Calculated properties

GGA-PBEsol run on InCu2Rh (space group P4/mmm), +2.4% uniaxial strain along [001] finished: electronic density of states near the Fermi level (within about 0.2 eV) = 0.229 states/eV per atom, average vF = 6.920 10⁵ m/s, ΔE vs. the undeformed cell = 3.398 meV atom⁻¹, tension-positive uniaxial stress = 3.339 GPa
MACE-MPA-0 (machine-learned potential) run on AlGa5P4Sb2 (space group Pmm2) finished: Debye temperature (elastic) = 332.6 K